Calculated properties

ordered Hf₀.₅Zr₀.₅O₂ (space group Pc), Si–O defect pair (Si_{Hf}–Oᵢ), polar o-phase, alternating Hf/Zr (001) layers, q = -2, 3-coordinate O site, defect point group C1 | RPBE at r2SCAN's lattice | mean Si–O distance (defect Si to 4 O neighbours): 1.695 Å
monoclinic Ga₂O₃, In–Si defect pair (In_{Ga}–Si_{Ga}), net charge +1, Ga site (CN = 6) + Ga site (CN = 4), symmetry C1 | RPBE at r2SCAN's lattice | mean Si–O distance (defect Si to 4 O neighbours): 1.654 Å